r2SCAN+rVV10 predicts that Mg₂HfN₂ [No. 186] has an enthalpy of formation of -1.28 eV atom⁻¹. r2SCAN+rVV10 predicts that LiScAl₂ [No. 225] has a calculated E_gap of 0.00 eV. r²SCAN gives BaMg₃Al₂Si₂O₁₀F₂ [No. 5] (temperature: 300) a largest principal value of the r2SCAN BTE lattice thermal conductivity tensor at 300 K of 5.99 W m⁻¹ K⁻¹, an isotopically pure average lattice thermal conductivity at 300 K (r2SCAN, BTE) of 4.62 W m⁻¹ K⁻¹, a four-phonon scattering fraction for heat-carrying modes at 300 K from the Boltzmann transport equation with r2SCAN of 10.5 %, a κ-weighted median phonon MFP (r2SCAN, BTE, 300 K) of 9.5 nm, an a-axis lattice thermal conductivity at 300 K (r2SCAN, phonon BTE) of 5.91 W m⁻¹ K⁻¹ and a lattice thermal cond. κ_latt ∥ b (T = 300 K, r2SCAN, Boltzmann eq.) of 5.99 W m⁻¹ K⁻¹. GGA-PBEsol gives KZnGa₃P₄ [No. 156] a calculated E_gap of 0.92 eV. r²SCAN predicts that the (301) surface of Hf2TcB2 [P4/mbm] has a WF of 3.81 eV. r²SCAN predicts that MgNbVIr3Sb3 [Cm] has a modulus of rigidity of 69 GPa and an elastic modulus of 180 GPa. Boltzmann equation in r2SCAN+rVV10 gives CsRb₂Ag₂GaS₄ [No. 14] (temperature: 300) a r2SCAN BTE lattice thermal conductivity at 300 K, averaged over x, y and z of 0.28 W m⁻¹ K⁻¹, a smallest eigenvalue of the κL tensor at 300 K (r2SCAN-BTE) of 0.21 W m⁻¹ K⁻¹, a κL anisotropy (max/min) at 300 K from the r²SCAN phonon BTE of 1.47, a mean relative phonon linewidth at 300 K (dispersion-corrected r2SCAN) of 7.2 % and a coherence fraction κC/(κP + κC) at 300 K in vdW-corrected r2SCAN of 61 %. GGA-PBEsol predicts that Mg₆B₂N [No. 187] has an incompressibility of 62 GPa. r2SCAN+rVV10 predicts that the Mg₂Ti₆Zn(001) surface [No. 139] has a γ_surf of 1.47 J/m^2. PBEsol, with the gap widened to HSE06's predicts that As₂Te₂S [No. 166] has an optical dielectric constant ε∞ with the gap opened to match HSE06 of 27.3 and an ε_static (Eg widened to the HSE06 value) of 115.4. r²SCAN gives GeSbTe₃ [No. 160] a transport spin polarization (negative if minority spins dominate) of 0.00 %, a smallest principal value of the plasma frequency tensor of 4.09 eV, a highest Drude plasma frequency along any direction of 4.77 eV, a ρ × λ of 16.9 10⁻¹⁶ Ω m², a resistivity–mean free path product along the most favorable axis of 15.8 10⁻¹⁶ Ω m² and a ρλ along the worst axis of 19.6 10⁻¹⁶ Ω m². r²SCAN gives the Mn₃RhPd₂(010) surface [No. 12] a WF of 4.41 eV. Boltzmann equation in PET-MAD, on a structure that the potential relaxed and DFT didn't predicts that Zn₂TiO₄ (zinc orthotitanate) [No. 122] (temperature: 300) has a directionally averaged lattice contribution to the thermal conductivity at 300 K (MLFF + BTE) of 9.65 W m⁻¹ K⁻¹, a highest principal lattice thermal conductivity at 300 K from the Peierls–Boltzmann equation with a machine-learned force field of 9.86 W m⁻¹ K⁻¹, a smallest eigenvalue of κ_lat (ML potential, phonon BTE, T = 300 K) of 9.55 W m⁻¹ K⁻¹, a κL anisotropy (max/min) at 300 K from the phonon BTE with an ML potential of 1.03, a MLIP-BTE average κ_lat at 300 K with no isotope scattering of 9.88 W m⁻¹ K⁻¹ and an average phonon broadening relative to mode frequency at 300 K from the BTE with a machine-learning force field of 1.27 %. r²SCAN predicts that Ce₂Ta₃Nb₃S₁₂ [No. 155] (remark: the magnetic order is undecided) has a maximum local moment m_max of 1.02 μB and a magnetisation μ0M of 0.00 T. r2SCAN+U gives Na₂NiO₂ [No. 36] a total magnetic moment per atom of 0.00 μ_B/atom. r²SCAN gives the ZnBeS₂(102) surface [No. 122] a valence band maximum below the vacuum level of 6.56 eV.